DFT results

Formula, Symmetry, Method, Remark, Adsorption energy of H less that of CO by RPBE [eV]
tetragonal LaMg4Pd2, "P42/mnm, #136", RPBE, +0.39 eV on another face, 0.73